Calculated properties

DD-RSH-CAM gives an arsenic-for-phosphorus substitution in α-SrGeP$_{2}$O$_{8}$ (site fraction 1/8) a computed largest energy gap near the Fermi level of 8.944 eV and a computed highest occupied to lowest unoccupied eigenvalue gap of 8.944 eV.

DFT-r2SCAN predicts that a neutral sulfur antisite on the zirconium site (site 2 of 2) in ZrS$_{2}$ (C2/m, no. 12) (36-atom host supercell) has a mean outward relaxation of the nearest neighbours around the defect of -0.025 Å and a largest displacement magnitude among host-lattice atoms of 0.233 Å.

DFT-PBEsol gives RbNa2TaSe4 (I-42m) a computed direct band gap of 1.973 eV.

DFT-r2SCAN gives SiTe (P-3m1, no. 164) (remark: doubtful: it includes the strain energy of another functional's geometry) a formation enthalpy of 0.1 eV atom⁻¹.

r2SCAN+SOC gives the neutral niobium vacancy in Pd$_{4}$Nb (I4/m, no. 87) (Nb-rich case, periodic cell with 40 atoms) (remark: doubtful: it includes the strain energy of another functional's geometry) a formation energy of 3.1 eV.

MACE-MPA-0 (machine-learned potential) gives a neutral sulfur monovacancy (site 1 of 6) in Na1 P2 S6 Y1 (P-1) (40 atoms per supercell, pure elements as reference) a formation energy of 1.3 eV.

DFT (LDA) gives the (100) surface of WCoNi2 (I4/mmm) (7.0 Å film) a near-Fermi-level density of states (DOS, window half-width ≈ 0.2 eV) of 1.154 states/eV per atom.

DFT-PBEsol gives YLa$_{6}$S$_{8}$ (I4/mmm, no. 139) a near-Fermi-level density of states (DOS, window half-width ≈ 0.4 eV) of 0.455 states/eV per atom.

OFR2 predicts that AgZr$_{4}$Hf (P4/mmm, no. 123) has a near-Fermi-level density of states (DOS, window half-width ≈ 0.2 eV) of 1.131 states/eV per atom.

DFT-r2SCAN gives a (110)-cut slab of Y$_{5}$Te (~13 Å thick) a work function Φ of 2.9 eV.

DFT-HSE06 gives a phosphorus-for-sulfur substitution (next to 2 La and 4 Y) in Y$_{5}$La$_{3}$S$_{8}$ (R-3m, no. 166) (site fraction 1/16) a substitutional energy of 0.5 eV.

PET-OMAD-S (machine-learned potential) gives a (110)-oriented surface of Zr$_{4}$HfN (P-1, no. 2) (t$_{film}$ = 7.4 Å) an E$_{surf}$ of 1.8 J/m².

DFT-PBEsol predicts that a (100)-oriented surface of SiSn (C2, no. 5) (film thickness: 8.5 Å, termination: H) has an E$_{vac}$ − E$_{CBM}$ of 3.4 eV.

DFT-PBEsol predicts that a manganese-for-nickel substitution (next to 6 Co, 4 Cr and 2 Ni) in Ni$_{3}$Co$_{3}$Cr$_{2}$ (Pmmm, no. 47) (site fraction 1/12) (remark: doubtful) has a near-Fermi-level density of states (DOS, window half-width ≈ 0.4 eV) of 1.167 states/eV per atom, a DOS spin polarization near E$_{F}$ of 58.81 %, a net spin magnetic moment per cell of 2.22 μ_B and a max. atomic spin moment m$_{s}$ of 1.877 μ_B.

DFT-r2SCAN predicts that a neutral nickel antisite on the yttrium site in Ga$_{4}$ZnNi$_{3}$Y$_{2}$ (P-4m2, no. 115) (30-atom host supercell) has a near-Fermi-level density of states (DOS, window half-width ≈ 0.4 eV) of 0.599 states/eV per atom.

DFT-PBEsol gives Mn3CuO4 (Fmmm) a formation enthalpy of -1.2 eV atom⁻¹.

optB88-vdW gives a chlorine-for-oxygen substitution (4-fold site) in VCuMgO$_{4}$ (Cmcm, no. 63) (site fraction 1/16) (remark: doubtful: it includes the strain energy of another functional's geometry) a substitutional energy of 2.9 eV.

DFT-PBEsol gives a (101)-oriented surface of Fe$_{2}$SrP$_{2}$ (I4/mmm, no. 139) (t$_{film}$ = 7.1 Å) a computed bandgap energy of 0.0 eV. As measured, bulk Fe2SrP2 (I4/mmm) has a band gap of 0 eV (a metal, no gap).

DFT-r2SCAN predicts that a barium-for-potassium substitution in RuLaK$_{2}$O$_{6}$ (Fm-3m, no. 225) (site fraction 1/6) has an a-axis lattice constant of 8.497 Å, a ⟨d⟩ from the doped site to its 12 NNs of 2.971 Å and a volume change per atom of 0.325 %.

DFT-r2SCAN gives a nickel-for-platinum substitution in Zn$_{4}$Pt$_{2}$La$_{3}$ (C2/m, no. 12) (site fraction 1/6) an a-axis lattice constant of 11.20 Å, a b of 4.410 Å, a c lattice constant of 8.610 Å, a ⟨d⟩ from the doped site to its 3 NNs of 2.491 Å and a volume change per atom of -0.639 %.

optB88-vdW predicts that InPt$_{2}$Sc$_{2}$ (P4/mbm, no. 127) has a near-Fermi-level density of states (DOS, window half-width ≈ 0.4 eV) of 0.642 states/eV per atom.

EV93 gives a (100)-oriented surface of Ni$_{3}$Sb (I4/mmm, no. 139) (t$_{film}$ = 9.2 Å) a near-Fermi-level density of states (DOS, window half-width ≈ 0.2 eV) of 1.204 states/eV per atom.

DFT-PBEsol gives a (110)-oriented surface of Ag$_{2}$Ca$_{3}$Ba$_{2}$ (C2/m, no. 12) (t$_{film}$ = 4.2 Å) a near-Fermi-level density of states (DOS, window half-width ≈ 0.2 eV) of 0.906 states/eV per atom.

DFT-PBEsol predicts that a copper-for-manganese substitution in MnSe (I-4m2, no. 119) (site fraction 1/16) has a substitutional energy of 0.6 eV.

DFT-HSE06 predicts that a (001)-oriented surface of Zn$_{3}$CuPt (C2/c, no. 15) (t$_{film}$ = 8.7 Å) has a work function Φ of 4.7 eV.

BEEF-vdW predicts that the (110) surface of ZrPd4Zn5 (P4/mmm) (8.7 Å film) has a near-Fermi-level density of states (DOS, window half-width ≈ 0.2 eV) of 0.524 states/eV per atom.

DFT-HSE06 gives a (010)-oriented surface of Ni$_{2}$Co$_{3}$Ru$_{2}$ (Cm, no. 8) (t$_{film}$ = 7.1 Å) a near-Fermi-level density of states (DOS, window half-width ≈ 0.2 eV) of 0.245 states/eV per atom, a DOS spin polarization near E$_{F}$ of -19.55 % and a max. atomic spin moment m$_{s}$ of 2.291 μ_B.

HISS gives a phosphorus-for-tin substitution (6-fold site) in Sn$_{2}$In$_{3}$AgS$_{8}$ (R3m, no. 160) (site fraction 1/4) a near-Fermi-level density of states (DOS, window half-width ≈ 0.4 eV) of 0.087 states/eV per atom.

r2SCAN+rVV10 predicts that CoNi3Cu4 (R3m) has a near-Fermi-level density of states (DOS, window half-width ≈ 0.2 eV) of 0.706 states/eV per atom, a DOS spin polarization near E$_{F}$ of -55.11 % and a max. atomic spin moment m$_{s}$ of 1.929 μ_B.

DFT-r2SCAN predicts that a neutral Bi interstitial in NaLi2BiBr6 (R3) (40-atom cell) has a largest displacement magnitude among host-lattice atoms of 2.373 Å.

vdW-DF gives a (110)-oriented surface of rock-salt SrS (t$_{film}$ = 10.6 Å) an E$_{vac}$ − E$_{CBM}$ of 1.7 eV.

DFT-PBEsol gives Ni$_{2}$RhSc$_{3}$SiGe$_{2}$ (Amm2, no. 38) a computed bandgap energy of 0.0 eV.